ScSi (space group Pnma, #62) was studied in r2SCAN, where its plasma frequency along the a axis equals 2.3 eV, its b-axis plasma energy equals 5.3 eV and its ħω_p,c equals 2.8 eV.